Simulation summary

| Compound | Space group | Theory | Remark | Net magnetic moment [μB per atom] |
|---|---|---|---|---|
| KLi2Sb | #59 | PBE | - | 0.00 |
| ThMnSi | #129 | r2SCAN | - | 0.00 |
| MgTi(BO3)2 | #148 | PBE | - | 0.00 |
| HgAu2Se2 | #15 | HSE06 | - | 0.00 |
| KZnSb | P-6m2 | HSE06 | - | 0.00 |
| CoFe5O8 | #17 | r2SCAN+U | - | 0.50 |
| La2MoO6 | #68 | r2SCAN+rVV10 | - | 0.00 |
| PdPt3 | #139 | PBE | - | 0.00 |
| SrCa2Ti2O7 | #36 | r2SCAN | - | 0.00 |
| Li4Mo3O11 | #5 | r2SCAN | - | 0.00 |
| lead(II) hydroxide | #33 | r2SCAN+rVV10 | - | 0.00 |
| MgMoO4·H2O | #2 | PBE | - | 0.00 |
| ZrNH | #216 | r2SCAN+rVV10 | - | 0.00 |
| Ca2AsI | R-3m | r2SCAN+rVV10 | - | 0.00 |
| Na2LuBiS4 | #119 | r2SCAN+rVV10 | - | 0.00 |
| ThSnOS2 | #63 | r2SCAN+rVV10 | - | 0.00 |
| Sr2BN2Br | #166 | PBE | - | 0.00 |
| BaBe4F10 | #82 | r2SCAN+rVV10 | - | 0.00 |
| Rb2BiAs | #19 | r2SCAN+rVV10 | - | 0.00 |
| K4Ni3Mn5O18 | #1 | r2SCAN+U | the magnetic order is undecided | 0.10 |
| NaVCl3 | #62 | r2SCAN+rVV10 | - | 0.00 |
| bismuth cobaltite | #146 | r2SCAN | - | 0.40 |
| BaCa2Br6 | #62 | r2SCAN+rVV10 | - | 0.00 |
| LiCuS | #70 | HSE06 | - | 0.00 |